First-principles data

We ran DFT (r2SCAN) on the recoil ejection of H from the surface of β-Si3N4(0001) functionalized with 6.0 F/nm² and 6.0 NH/nm² (kick 50° from the outward normal at a random open azimuth to the H atom, which has 1 H-N bond to the surface and lies 0.45 Å below the highest atom, 1.50 nm² cell at 0 K) (remark: not checked against measurements) and found that its frozen-geometry removal energy E_rem of neutral H is 5.02 eV.
When the recoil ejection of HfCl4 from the surface of amorphous HfO2 with 6.7 OH per nm², then modified (OH replaced by Cl: 6.7 per nm²) (kick along the outward normal to the group HfCl4 as a whole with ligands that it shared with its neighbours, which has 2 Hf-O and 4 Cl-Hf bonds to the surface and whose Hf lies 2.37 Å below the highest atom, 1.19 nm² cell at 0 K) is calculated with r2SCAN+rVV10 on r2SCAN geometries (remark: not checked against measurements; a learned potential made the glass), the frozen-fragment dissociation energy for loss of neutral HfCl4 is 13.75 eV.
We ran RPBE on r2SCAN geometries on the recoil ejection of SiF from the surface of fluorine-terminated silicon (100) in the 2×1 reconstruction (one F at each end of every dimer) (SiF fragment given one common velocity, bound to the surface by 3 Si-Si bonds with its Si 1.51 Å lower than the top atom of the slab, 50° off the outward normal along a random unobstructed azimuth, 1.18 nm² lateral cell, 0 K) (remark: the same calculation in r2SCAN missed its lab check on differences between elements' cohesive energies) and found that its frozen-fragment dissociation energy for loss of neutral SiF is 5.46 eV.
When the recoil ejection of N from the surface of GaN(0001), with H on three in four of the top Ga atoms (primary knock-on atom N, 2.31 Å deeper than the outermost atom, 4 N–Ga bonds to the slab, directed along the normal toward vacuum, 1.05 nm² cell, 0 K) is calculated with HSE06 on r2SCAN geometries (remark: not checked against measurements), the frozen-geometry removal energy E_rem of neutral N is 8.37 eV.
We ran PBEsol on r2SCAN geometries on the recoil ejection of F from the surface of α-Al2O3(0001) originally bare, then O → 2 F substitution at 0.7 per nm² (primary knock-on atom F, 2.33 Å deeper than the outermost atom, 3 F–Al bonds to the slab, directed along the normal toward vacuum, 1.37 nm² cell, 0 K) (remark: not checked against measurements) and found that its frozen-geometry removal energy E_rem of neutral F is 7.95 eV.
We ran r2SCAN+rVV10 on r2SCAN geometries on the recoil ejection of F from the surface of (110) surface of aluminum, initially bare, with 1.1 fluorine atoms added per square nanometer (F knocked outward at 0° to the surface normal, no atom higher, 1 F-Al bond to the substrate, 0.90 nm² supercell at 0 K) (remark: the same calculation in r2SCAN missed its lab check on differences between elements' cohesive energies) and found that its frozen-geometry removal energy E_rem of neutral F is 5.54 eV.
We ran r2SCAN+rVV10 on r2SCAN geometries on the recoil ejection of ZnBr from the surface of rearranged form of amorphous InGaZnO4 with OH, then modified (OH replaced by Br: 6.9 per nm²) (kick along the outward normal to the group ZnBr as a whole with ligands that it shared with its neighbours, which has 2 Zn-O, 1 Zn-Br, 1 Br-In and 1 Br-Zn bonds to the surface and whose Zn lies 1.66 Å below the highest atom, 1.16 nm² cell at 0 K) (remark: not checked against measurements; a learned potential made the glass) and found that its frozen-fragment dissociation energy for loss of neutral ZnBr is 6.77 eV.
When the recoil ejection of Mo from the surface of O-doped ML MoS2, 8.6 nm⁻² of O on S sites (Mo pushed directly away from the surface along its normal, 3 Mo-S and 3 Mo-O bonds holding it, 1.63 Å beneath the uppermost atom, 1.40 nm² cell at 0 K) is calculated with HSE06 on r2SCAN geometries (remark: not checked against measurements), the frozen-geometry removal energy E_rem of neutral Mo is 13.77 eV.
We ran PBEsol on r2SCAN geometries on the recoil ejection of MoF2 from the surface of initially bare Mo(110), then modified (added F: 4.8 per nm²) (kick along the outward normal to the group MoF2 as a whole with ligands that it shared with its neighbours, which has 10 Mo-Mo and 4 F-Mo bonds to the surface and whose Mo lies 1.37 Å below the highest atom, 0.84 nm² cell at 0 K) (remark: the same calculation in r2SCAN missed its lab check on differences between elements' cohesive energies) and found that its frozen-fragment dissociation energy for loss of neutral MoF2 is 11.88 eV.